First-principles data

When a cobalt atom occupying a vanadium lattice site (Co<sub>V</sub>) in Ca<sub>3</sub>VN<sub>3</sub> (calcium vanadium nitride) (Cmcm) (substitution level 1/4) is calculated with HSE06, the calculated widest gap near the Fermi level is 1.238 eV, the calculated gap between filled and empty levels is 1.238 eV, the net spin moment of the cell is 2 μB and the largest spin moment on one atom is 1.681 μB.

When the Pb<sub>5</sub>SSe<sub>2</sub>Te<sub>2</sub> (010) surface (C2/m) (6.6 Å thin film) is calculated with HSEsol (remark: doubtful: it includes the strain energy of another functional's geometry), the surface energy is 0.55 J/m2.

When the (100) surface of Ga3Al2As5 (I-4m2) (6.0 Å film) is calculated with LDA (remark: doubtful: it includes the strain energy of another functional's geometry), the surface energy is 0.91 J/m2.

We ran optB88-vdW on the BaAgSbSe<sub>3</sub> (010) surface (P2<sub>1</sub>/m) (6.3 Å thin film) and found that its ionization energy is 4.48 eV.

We ran HSE06 on a neutral lead vacancy defect (VPb) in Sc<sub>2</sub>PbZrO<sub>6</sub> (scandium lead zirconium oxide) (Pmn2<sub>1</sub>) (supercell of 40 atoms) and found that its mean outward shift of the defect site's first shell of neighbours is 0.098 Å and its largest shift of a host atom is 0.321 Å.

We ran HSE06+D3(BJ) on an atomically thin sheet of SnAsSe<sub>3</sub> (P6<sub>3</sub>mc) (1 layer thick) and found that its work function is 5.19 eV.

When CdHgZn<sub>2</sub>Te<sub>4</sub> (cadmium mercury zinc telluride) (I-4) is calculated with r2SCAN, the shear modulus (Hill average) is 19.26 GPa, the Young's modulus (Hill average) is 50.55 GPa, the highest zone-centre vibration of the computed cell is 176.4 cm⁻¹, the energy of mixing from HgZnTe2 and CdZnTe2 in the I-42d structure is 0.440 meV/atom, the Poisson's ratio (Hill average) is 0.312 and the longitudinal speed of sound in a polycrystal is 3.353 km/s.

We ran r2SCAN on Cd<sub>2</sub>Zn<sub>3</sub>Se<sub>2</sub>Te<sub>3</sub> (Cm) and found that its energy of formation is -0.65 eV/atom.